Calculated properties

compound & symmetry & functional & C$_{44}$ [GPa] & Poisson's ratio from the Hill-averaged bulk and shear moduli & longitudinal sound speed in the polycrystalline material [km s⁻¹] & transverse elastic wave velocity in the polycrystal [km s⁻¹] & θ$_D$ from elastic constants [K] \\
\hline
MgTaNi$_2$ & Fm$\bar{3}$m & DFT-LDA & 89.93 & 0.335 & 5.227 & 2.606 & 368.5 \\